Calculated properties

We ran SG4 on BaCuSi (space group P-6m2) and found that its density of electronic states g(E) within roughly 0.2 eV on either side of the Fermi level is 0.773 states/eV per atom, its Fermi velocity averaged over the Fermi surface is 3.728 10⁵ m/s, its ħω_p (directional average) is 4.283 eV, its free-carrier plasma energy in the ab plane is 5.142 eV, its Drude plasma energy ħω_p along the c axis is 1.470 eV and its orientation-averaged ρλ product is 15.76 10⁻¹⁶ Ω m².
We ran PET-OMat-S (machine-learned potential) on WHfNbO6 (space group P312) (remark: without LO-TO splitting) and found that its highest Γ-point phonon frequency is 697 cm^-1.
When NaBiHf2O6 (space group Imm2) (+1% uniaxial strain along [001]) is calculated with MACE-MPA-0 (machine-learned potential) (remark: without LO-TO splitting), the highest Γ-point phonon frequency is 754 cm^-1.
We ran DFT-PBEsol on Lu2C3N6 (space group C2/m) and found that its computed band gap is 2.31 eV.
When Ca2Au2PSb (space group P3m1) (under an applied pressure of 4 GPa) is calculated with MS1, the computed band gap is 0.00 eV.
When Nb4TaCN4 (space group P-6m2) is calculated with DFT-HSE06, the E_f is -1.09 eV atom⁻¹.
We ran DFT-PBEsol on Mg4ZnS3Se2 (space group R3m) and found that its B0 is 56 GPa.
When CsInS2 (space group C2/c) is calculated with DFT-r2SCAN, the E_f is -1.16 eV atom⁻¹.
When Ga4AlAs4N (space group P1) is calculated with PET-OMat-S+D3(BJ) (machine-learned potential), the modulus of rigidity (Hill average) is 48.17 GPa, the VRH-averaged elastic modulus E is 120.5 GPa, the max. Γ phonon freq. (computed cell) is 616.7 cm^-1, the energy of mixing ΔE_mix (reference states: Ga4AlN5 and Ga4AlAs5, both in space group I-4) is 70.35 meV atom⁻¹, the Poisson's ratio (Voigt–Reuss–Hill average) is 0.251 and the Vickers hardness (empirical model) is 7.273 GPa.
When TiPtCu4 (space group F-43m) is calculated with SG4, the density of electronic states g(E) within roughly 0.2 eV on either side of the Fermi level is 0.402 states/eV per atom.
When half-Heusler ScPdBi is calculated with PBEsol+DMFT, the largest long-lived d-shell local moment in the paramagnetic state is 0.007 μ_B and the max. instantaneous d moment is 0.708 μ_B.
When VAu (space group P4/nmm) (on the lattice of TiAu) is calculated with AM05 (remark: doubtful), the Fermi velocity averaged over the Fermi surface is 2.226 10⁵ m/s.